At the r²SCAN level, MnGaAl₂ (I4/mmm) shows a theoretical bandgap energy of 0.00 eV. At the HSE level, In₃Ga₂As₃Sb₂ (Imm2) shows a theoretical bandgap energy of 0.20 eV. According to HSE, KScO₂ (P6₃/mmc) has a theoretical bandgap energy of 5.49 eV. At the HSE12s level, Ca2Pd3Sb (P63/mmc) shows a theoretical bandgap energy of 0.00 eV. According to HSE06+D3, Bi₃SbSe₂Te₄ (Pm) has a theoretical bandgap energy of 0.58 eV. According to N12, the (010) surface of CdSnHg2Se4 (Pmn21) (15.0 Å film) has a theoretical bandgap energy of 0.92 eV. According to HSE, the (110) surface plane of Sc₂Ag₃ (I4/mmm) (4.9 Å film) has a theoretical bandgap energy of 0.00 eV. According to DFT-LDA, IrPt₄Pd₃ (I4/mmm) has a theoretical bandgap energy of 0.00 eV.